Simulation summary

PET-OMAD-S (machine-learned potential) gives ScInAlN3 (space group P3m1) a Hill shear modulus of 119.5 GPa, a VRH-averaged elastic modulus E of 301.2 GPa, a second-order elastic constant C11 of 388.1 GPa, a second-order elastic constant C12 of 135.9 GPa, a second-order elastic constant C13 of 101.8 GPa and a second-order elastic constant C33 of 429.7 GPa.

PET-OMat-S (machine-learned potential) gives Sr2Pt2Al (space group Immm, orthorhombic) a formation energy from the elements of -0.87 eV per atom.

DFT (PBEsol) predicts that TiNiGe (space group Pnma) (+1.5% biaxial strain in the (001) plane, other dimensions held) (remark: without LO-TO splitting) has a highest Γ-point phonon frequency of 300 cm-1.

SOGGA predicts that Sn4PbGeS2Te4 (space group Cm, monoclinic) has a formation energy from the elements of -0.31 eV per atom.